Computed values

compound  system  functional  remark  In 1s XPS binding energy shift (initial-state approximation) referenced to the mean of all In sites in the defect-free film [eV]  ΔE<sub>B</sub>(In 1s, initial state) with respect to the same site in the defect-free cell [eV]
amorphous indium zinc oxide with an atomic In:Zn ratio of 1:2  In atom (with a share of the trapped electrons; neighbours O at 2.09, 2.09, 2.10 and 2.20 Å; nearest metal In at 2.79 Å; 5.31 Å from the defect) at interstitial H (charge -1; as a hydroxyl; nearest metals Zn at 2.3 Å, Zn at 2.4 Å, In at 2.8 Å, Zn at 3.0 Å and In at 3.0 Å)  r²SCAN  not checked against measurements; a learned potential made the glass; it may ionize in a larger cell; metals trap two of the electrons, and in HSE06 such forms are almost never as stable as charge +1; without the cell's charged background, about 0.2 eV higher per unit of positive charge; with the core hole its sign may differ  0.24  0.06
amorphous mixed oxide of indium, gallium and zinc in the atomic proportions 1:1:2  In atom (with a share of the trapped electrons; neighbours O at 2.14, 2.24, 2.25 and 2.50 Å; nearest metal Zn at 2.92 Å; 3.23 Å from the defect) at interstitial H (charge -1; as a hydroxyl; nearest metals Zn at 2.4 Å, Zn at 2.5 Å, Zn at 2.5 Å, Ga at 2.5 Å and Zn at 2.9 Å)  r²SCAN  not checked against measurements; a learned potential made the glass; it may ionize in a larger cell; metals trap two of the electrons, and in HSE06 such forms are almost never as stable as charge +1; without the cell's charged background, about 0.2 eV higher per unit of positive charge; with the core hole its sign may differ  0.00  0.08
amorphous indium zinc oxide with an atomic In:Zn ratio of 5:1  In atom (with a share of the trapped electrons; neighbours O at 2.16, 2.20, 2.21 and 2.22 Å; nearest metal In at 2.88 Å; 1.73 Å from the defect) at an O vacancy (charge 0; the missing O was bonded to 3 In; nearest metals In at 1.6 Å, In at 1.7 Å, In at 2.0 Å and In at 3.8 Å)  r²SCAN  not checked against measurements; a learned potential made the glass; with the core hole its sign may differ  0.93  0.62
amorphous mixed oxide of indium, gallium and zinc in the atomic proportions 3:1:1  In atom (bonded to 5 O; to 6 O without the defect; 2.47 Å from the defect) at an O vacancy (charge +2; the missing O was bonded to 3 In and 1 Zn; nearest metals In at 2.5 Å, In at 2.6 Å, Zn at 2.7 Å, In at 2.9 Å and In at 3.4 Å)  r²SCAN  not checked against measurements; a learned potential made the glass; without the cell's charged background, about 0.2 eV higher per unit of positive charge; with the core hole its sign may differ  0.61  0.44
amorphous indium gallium oxide with an atomic In:Ga ratio of 1:2  In atom (bonded to 6 O; 2.68 Å from the defect) at interstitial H (charge -1; as H on metal; nearest metals Ga at 1.5 Å, In at 2.7 Å, Ga at 2.8 Å, Ga at 3.5 Å and Ga at 3.6 Å)  r²SCAN  not checked against measurements; a learned potential made the glass; usually not the lowest form at this charge; includes a lasting rearrangement of the glass; without the cell's charged background, about 0.2 eV higher per unit of positive charge; with the core hole its sign may differ  0.38  0.64
amorphous indium zinc oxide with an atomic In:Zn ratio of 2:1  In atom (bonded to 5 O; to 6 O without the defect; 2.36 Å from the defect) at an O vacancy holding one H (charge +1; as H on metal; the missing O was bonded to 4 In; nearest metals In at 1.9 Å, In at 2.4 Å, In at 2.4 Å, In at 2.8 Å and Zn at 3.5 Å)  r²SCAN  not checked against measurements; a learned potential made the glass; without the cell's charged background, about 0.2 eV higher per unit of positive charge; with the core hole its sign may differ  0.16  0.32
amorphous indium zinc oxide with an atomic In:Zn ratio of 1:1  In atom (bonded to 5 O; 3.56 Å from the defect) at interstitial H (charge -1; as H on metal; nearest metals Zn at 1.7 Å, In at 1.9 Å, Zn at 2.9 Å, Zn at 3.3 Å and Zn at 3.4 Å)  r²SCAN  not checked against measurements; a learned potential made the glass; usually not the lowest form at this charge; includes a lasting rearrangement of the glass; without the cell's charged background, about 0.2 eV higher per unit of positive charge; with the core hole its sign may differ  -0.05  0.14
amorphous In-Ga-Zn oxide (In:Ga:Zn = 5:1:3)  In atom (bonded to 5 O; 3.92 Å from the defect) at interstitial H (charge -1; as H on metal; nearest metals In at 1.8 Å, In at 1.9 Å, Zn at 2.8 Å, Ga at 2.9 Å and Zn at 3.2 Å)  r²SCAN  not checked against measurements; a learned potential made the glass; usually not the lowest form at this charge; without the cell's charged background, about 0.2 eV higher per unit of positive charge; with the core hole its sign may differ  0.33  -0.01
amorphous indium gallium oxide with an atomic In:Ga ratio of 3:1  In atom (bonded to 4 O; to 5 O without the defect; 2.99 Å from the defect) at interstitial H (charge -1; as a hydroxyl; nearest metals In at 2.5 Å, In at 2.6 Å, In at 2.8 Å, In at 3.0 Å and In at 3.3 Å)  r²SCAN  not checked against measurements; a learned potential made the glass; it may ionize in a larger cell; metals trap two of the electrons, and in HSE06 such forms are almost never as stable as charge +1; without the cell's charged background, about 0.2 eV higher per unit of positive charge; with the core hole its sign may differ  0.50  0.33
amorphous mixed oxide of indium, gallium and zinc in the atomic proportions 3:2:1  In atom (bonded to 5 O; 2.69 Å from the defect) at an O vacancy (charge +2; the missing O was bonded to 4 In; nearest metals In at 2.3 Å, In at 2.4 Å, In at 2.6 Å, In at 2.7 Å and Ga at 3.3 Å)  r²SCAN  not checked against measurements; a learned potential made the glass; the structure isn't a minimum in HSE06; without the cell's charged background, about 0.2 eV higher per unit of positive charge; with the core hole its sign may differ  0.22  0.36
amorphous mixed oxide of indium, gallium and zinc in the atomic proportions 4:1:1  In atom (with a share of the trapped electrons; neighbours O at 2.15, 2.16, 2.21, 2.21 and 2.32 Å; nearest metal In at 2.96 Å; 2.12 Å from the defect) at an O vacancy (charge 0; the missing O was bonded to 4 In; nearest metals In at 1.8 Å, In at 2.1 Å, In at 2.2 Å, In at 2.8 Å and In at 3.5 Å)  r²SCAN  not checked against measurements; a learned potential made the glass; includes a lasting rearrangement of the glass; with the core hole its sign may differ  0.30  0.09
amorphous mixed oxide of indium, gallium and zinc in the atomic proportions 2:1:2  In atom (with a share of the trapped electrons; neighbours O at 2.28, 2.29, 2.34 and 2.42 Å; H at 2.30 Å; nearest metal Zn at 2.81 Å; 1.68 Å from the defect) at an O vacancy with one H 2.1 Å away (charge -1; as H on metal; the missing O was bonded to 3 In and 1 Zn; the metals nearest to the vacant site are Zn at 1.7 Å, In at 1.7 Å, In at 2.1 Å, In at 2.6 Å and Zn at 3.6 Å)  r²SCAN  not checked against measurements; a learned potential made the glass; it may ionize in a larger cell; metals trap two of the electrons, and in HSE06 such forms are almost never as stable as charge +1; without the cell's charged background, about 0.2 eV higher per unit of positive charge; with the core hole its sign may differ  0.48  0.25